Simulation summary

With r²SCAN + spin-orbit coupling, we obtain for negative charge carriers (e⁻) in tetragonal Ag₂HgSiS₄ (space group I4̄2m) (remark: The undoped crystal's own electrons and holes change the coefficient by 10 μV/K or more up to 10¹⁸ per cm³ at 900 K, and the second set's often at heavier doping and lower temperature too. Those values hang on the gap, and on giving electrons and holes the same relaxation time. r2SCAN usually makes a gap too narrow. HSE06 gives these bands a gap of 1.53 eV) a Seebeck coefficient S at T = 600 K and doping concentration 1e+18 cm⁻³ of -383 μV K⁻¹, a Seebeck coefficient S at T = 600 K and doping concentration 1e+19 cm⁻³ of -196 μV K⁻¹ and a Seebeck coefficient S at T = 600 K and doping concentration 1e+20 cm⁻³ of -73 μV K⁻¹.
With r²SCAN + spin-orbit coupling, we obtain for negative charge carriers (e⁻) in orthorhombic RuSbP (space group Pmn2₁) (remark: The undoped crystal's own electrons and holes change the coefficient by 10 μV/K or more up to 10¹⁸ per cm³ at 300 K, up to 10²⁰ at 600 K and up to 10²⁰ at 900 K, and the second set's often at heavier doping and lower temperature too. Those values hang on the gap, and on giving electrons and holes the same relaxation time. r2SCAN usually makes a gap too narrow. HSE06 gives these bands a gap of 0.61 eV) a Seebeck coefficient S at T = 600 K and doping concentration 1e+18 cm⁻³ of -22 μV K⁻¹, a Seebeck coefficient S at T = 600 K and doping concentration 1e+19 cm⁻³ of -135 μV K⁻¹, a Seebeck coefficient S at T = 600 K and doping concentration 1e+20 cm⁻³ of -231 μV K⁻¹ and a Seebeck coefficient S at T = 600 K and doping concentration 1e+21 cm⁻³ of -95 μV K⁻¹.
With HSE06 + spin-orbit coupling, we obtain for negative charge carriers (e⁻) in trigonal W₃Se₂S₄ (space group P3m1) a Seebeck coefficient S at T = 600 K and doping concentration 1e+18 cm⁻³ of -587 μV K⁻¹, a Seebeck coefficient S at T = 600 K and doping concentration 1e+19 cm⁻³ of -389 μV K⁻¹, a Seebeck coefficient S at T = 600 K and doping concentration 1e+20 cm⁻³ of -196 μV K⁻¹ and a Seebeck coefficient S at T = 600 K and doping concentration 1e+21 cm⁻³ of -77 μV K⁻¹.
With HSE06 + spin-orbit coupling, we obtain for negative charge carriers (e⁻) in β-NaFeO2-type LiInS₂ a Seebeck coefficient S at T = 600 K and doping concentration 1e+18 cm⁻³ of -443 μV K⁻¹, a Seebeck coefficient S at T = 600 K and doping concentration 1e+19 cm⁻³ of -250 μV K⁻¹ and a Seebeck coefficient S at T = 600 K and doping concentration 1e+20 cm⁻³ of -93 μV K⁻¹.
With HSE06 + spin-orbit coupling, we obtain for electrons in Bi2O2Se (space group C2/c) a Seebeck coefficient S at T = 600 K and doping concentration 1e+18 cm⁻³ of -518 μV K⁻¹, a Seebeck coefficient S at T = 600 K and doping concentration 1e+19 cm⁻³ of -322 μV K⁻¹, a Seebeck coefficient S at T = 600 K and doping concentration 1e+20 cm⁻³ of -143 μV K⁻¹ and a Seebeck coefficient S at T = 600 K and doping concentration 1e+21 cm⁻³ of -43 μV K⁻¹.
With HSE06 + spin-orbit coupling, we obtain for hole carriers in 2H delafossite AgAlO₂ a Seebeck coefficient S at T = 600 K and doping concentration 1e+18 cm⁻³ of 861 μV K⁻¹, a Seebeck coefficient S at T = 600 K and doping concentration 1e+19 cm⁻³ of 663 μV K⁻¹, a Seebeck coefficient S at T = 600 K and doping concentration 1e+20 cm⁻³ of 464 μV K⁻¹ and a Seebeck coefficient S at T = 600 K and doping concentration 1e+21 cm⁻³ of 264 μV K⁻¹.
With r²SCAN + spin-orbit coupling, we obtain for negative charge carriers (e⁻) in orthorhombic CdSiN₂ (space group Pna2₁) a Seebeck coefficient S at T = 600 K and doping concentration 1e+18 cm⁻³ of -442 μV K⁻¹, a Seebeck coefficient S at T = 600 K and doping concentration 1e+19 cm⁻³ of -249 μV K⁻¹ and a Seebeck coefficient S at T = 600 K and doping concentration 1e+20 cm⁻³ of -92 μV K⁻¹.
Calculations on negative charge carriers (e⁻) in monoclinic Ag₂CdGeTe₂Se₂ (space group C2) with HSE06 + spin-orbit coupling yield a Seebeck coefficient S at T = 600 K and doping concentration 1e+18 cm⁻³ of -300 μV K⁻¹, a Seebeck coefficient S at T = 600 K and doping concentration 1e+19 cm⁻³ of -132 μV K⁻¹ and a Seebeck coefficient S at T = 600 K and doping concentration 1e+20 cm⁻³ of -79 μV K⁻¹.
Calculations on electrons in Pb2O3 (space group P21/c) with r²SCAN + spin-orbit coupling yield a Seebeck coefficient S at T = 600 K and doping concentration 1e+18 cm⁻³ of -684 μV K⁻¹, a Seebeck coefficient S at T = 600 K and doping concentration 1e+19 cm⁻³ of -486 μV K⁻¹, a Seebeck coefficient S at T = 600 K and doping concentration 1e+20 cm⁻³ of -288 μV K⁻¹ and a Seebeck coefficient S at T = 600 K and doping concentration 1e+21 cm⁻³ of -97 μV K⁻¹.
With r²SCAN + spin-orbit coupling, we obtain for hole carriers in orthorhombic CaMg₂ZnF₈ (space group Cmmm) a Seebeck coefficient S at T = 600 K and doping concentration 1e+18 cm⁻³ of 865 μV K⁻¹, a Seebeck coefficient S at T = 600 K and doping concentration 1e+19 cm⁻³ of 666 μV K⁻¹, a Seebeck coefficient S at T = 600 K and doping concentration 1e+20 cm⁻³ of 468 μV K⁻¹ and a Seebeck coefficient S at T = 600 K and doping concentration 1e+21 cm⁻³ of 270 μV K⁻¹.
With DFT-HSE06, we obtain for hole carriers in hexagonal Ho(OH)₃ a Seebeck coefficient S at T = 600 K and doping concentration 1e+18 cm⁻³ of 634 μV K⁻¹, a Seebeck coefficient S at T = 600 K and doping concentration 1e+19 cm⁻³ of 437 μV K⁻¹, a Seebeck coefficient S at T = 600 K and doping concentration 1e+20 cm⁻³ of 248 μV K⁻¹ and a Seebeck coefficient S at T = 600 K and doping concentration 1e+21 cm⁻³ of 115 μV K⁻¹.
Calculations on negative charge carriers (e⁻) in rhombohedral Sr₃Sc₄O₉ (space group R3) with HSE06 + spin-orbit coupling yield a Seebeck coefficient S at T = 600 K and doping concentration 1e+18 cm⁻³ of -629 μV K⁻¹, a Seebeck coefficient S at T = 600 K and doping concentration 1e+19 cm⁻³ of -433 μV K⁻¹, a Seebeck coefficient S at T = 600 K and doping concentration 1e+20 cm⁻³ of -252 μV K⁻¹ and a Seebeck coefficient S at T = 600 K and doping concentration 1e+21 cm⁻³ of -117 μV K⁻¹.